First-principles data

| formula | space group | theory | result |
|---|---|---|---|
| LuPtIn | P-62m | r2SCAN | Fermi-surface rms of the electron group velocity 0.45 ×10⁶ m/s; Allen–Dynes logarithmically averaged phonon energy 9.7 meV; α²F(ω)/ω-weighted RMS phonon energy 12 meV; EPC constant λ × second moment of the phonon energy ⟨ω²⟩ 68 meV²; λ-weighted median phonon energy 10 meV; maximum phonon energy 24 meV |
| thorium monoselenide | Fm-3m | PBEsol + spin-orbit coupling | temperature coefficient of resistivity at room temperature 0.34 % per K; electrical resistivity at 77 K 3.1 uOhm cm; electrical resistivity ρ at room temperature of a 8 nm wire oriented along the most favourable of the three axes 24 uOhm cm; current-weighted MFP at room temperature 8.1 nm; Drude lifetime τD at room temperature 12 fs; Wiedemann–Franz estimate of κe at room temperature 52 W/(m K) |